| Compound | Symmetry | System | experiment | Functional | Remark | Result |
|---|---|---|---|---|---|---|
| Ga4As3Bi | P-43m | +1.5% shear strain between [001] and [110] | - | LDA | doubtful: the k-mesh, or the interpolation on it, may be too coarse | energy relative to the unstrained cell 0.618 meV/atom; shear stress 0.604 GPa |
| Zr2SnS6 | P-3m1 | - | - | HSE06 | - | calculated band gap 1.73 eV |
| orthorhombic NaNCO | Cmcm, no. 63 | pressurized to 8 GPa | - | rev-vdW-DF2 | - | volume 11.7 Å³/atom |
| cubic Nb<sub>3</sub>Au | Pm-3n, no. 223 | - | band gap 0 eV (A15, a metal, no gap) | HSE12 | - | calculated band gap 0.00 eV |
| cubic ScCu<sub>4</sub>Cd | F-43m, no. 216 | - | - | LDA | - | density of states within about 0.2 eV of the Fermi level 0.498 states/eV per atom |
| trigonal MgZnMo<sub>2</sub>N<sub>4</sub> | P-3m1, no. 164 | - | - | PBEsol | - | volume 9.8 Å³/atom |
| orthorhombic InRuO<sub>3</sub> | Pnma, no. 62 | - | - | PBEsol | - | calculated band gap 0.00 eV |
| ZnTe | F-43m | +3.6% shear strain between [110] and [001] | unstrained ZnTe (F-43m): hole mass 0.6 m_e (300 K) | PBEsol+D3(BJ) | - | hole mass (harmonic mean over directions) 0.202 m_e; energy relative to the unstrained cell 3.655 meV/atom; shear stress 1.204 GPa |
| tetragonal Ru<sub>6</sub>AlSi | P4/mmm, no. 123 | - | - | LDA | - | density of states within about 0.2 eV of the Fermi level 1.598 states/eV per atom |
| anosovite-type tantalum(V) nitride | - | uniaxial [001] strain of +3% | - | r²SCAN | - | longest distance from N to its first shell of neighbours 2.284 Å; mean transverse strain -0.726 % |
| trigonal Pb<sub>3</sub>Cd<sub>3</sub>SSe<sub>5</sub> | P3m1, no. 156 | - | - | PBEsol | - | volume 24.8 Å³/atom |
| monoclinic La<sub>2</sub>YIn<sub>3</sub>S<sub>6</sub> | C2/m, no. 12 | - | - | HSE06 | - | calculated smallest direct gap 2.243 eV; hole mass (harmonic mean over directions) 0.325 m_e |
| cubic YbPo | Fm-3m, no. 225 | - | - | TM | 4f levels left out | calculated band gap 1.06 eV |
| C3H12AlN | R3m | +3.6% biaxial strain in the (11-20) plane | - | HSE06+D3 | - | electron effective mass 1.50 m_e |
| tetragonal Ag<sub>7</sub>Cu | P4/mmm, no. 123 | - | - | MACE-MPA-0 (machine-learned potential) | - | elastic constant C44 43.56 GPa; Poisson's ratio (Hill average) 0.356; longitudinal speed of sound in a polycrystal 3.526 km/s; transverse speed of sound in a polycrystal 1.668 km/s; elastic Debye temperature 216.2 K |
| Fe2PdPtTe8 | C2/m | -1% biaxial strain in the (001) plane | - | PBEsol+DMFT | - | largest lasting moment of a d shell in the paramagnet 0.820 μB; largest instantaneous moment of a d shell 1.787 μB; mass enhancement of the quasiparticles 1.641 |